First-principles data

When amorphous In51Ge22Si14Zn13 oxide is calculated with r2SCAN+rVV10 (remark: a learned potential made the glass), the harmonic heat capacity (500 K) is 0.507 J/(g K) and the harmonic heat capacity (600 K) is 0.526 J/(g K).
When amorphous Ge21Sb10Se60Te9 is calculated with r2SCAN+rVV10 (remark: a learned potential made the glass), the harmonic heat capacity (100 K) is 0.204 J/(g K), the harmonic heat capacity (150 K) is 0.241 J/(g K), the harmonic heat capacity (200 K) is 0.259 J/(g K), the harmonic heat capacity (250 K) is 0.269 J/(g K), the harmonic heat capacity (300 K) is 0.275 J/(g K) and the harmonic heat capacity (400 K) is 0.281 J/(g K).
We ran r2SCAN+rVV10 on amorphous Hf54Zr26Al15La5 oxide (remark: a learned potential made the glass) and found that its harmonic heat capacity (500 K) is 0.399 J/(g K) and its harmonic heat capacity (600 K) is 0.413 J/(g K).
We ran r2SCAN+rVV10 on a-IGZO (Ga:In:Zn = 54:26:20) (remark: a learned potential made the glass) and found that its harmonic heat capacity (100 K) is 0.198 J/(g K), its harmonic heat capacity (150 K) is 0.287 J/(g K), its harmonic heat capacity (200 K) is 0.356 J/(g K), its harmonic heat capacity (250 K) is 0.408 J/(g K), its harmonic heat capacity (300 K) is 0.446 J/(g K) and its harmonic heat capacity (400 K) is 0.494 J/(g K).
We ran r2SCAN+rVV10 on amorphous zinc tin indium gallium oxide (Zn₀.₃₁Sn₀.₃In₀.₂₉Ga₀.₁O₁.₄₉₅) (remark: a learned potential made the glass) and found that its harmonic heat capacity (500 K) is 0.469 J/(g K) and its harmonic heat capacity (600 K) is 0.483 J/(g K).
We ran r²SCAN on Ta-Ti-Ni metallic glass (44 at.% Ti and 10 at.% Ni, balance Ta) (remark: a learned potential made the glass; some cells are partly ordered) and found that its harmonic heat capacity (100 K) is 0.150 J/(g K), its harmonic heat capacity (150 K) is 0.185 J/(g K), its harmonic heat capacity (200 K) is 0.201 J/(g K), its harmonic heat capacity (250 K) is 0.210 J/(g K), its harmonic heat capacity (300 K) is 0.214 J/(g K) and its harmonic heat capacity (400 K) is 0.220 J/(g K).
We ran r2SCAN+rVV10 on amorphous silicon potassium oxide (Si₀.₈₈K₀.₁₂O₁.₈₂) (remark: a learned potential made the glass; the cells have voids) and found that its harmonic heat capacity (500 K) is 0.950 J/(g K) and its harmonic heat capacity (600 K) is 1.01 J/(g K).
When Fe-B-Hf metallic glass (20 at.% B and 19 at.% Hf, balance Fe) is calculated with r²SCAN (remark: a learned potential made the glass), the harmonic heat capacity (500 K) is 0.337 J/(g K) and the harmonic heat capacity (600 K) is 0.342 J/(g K).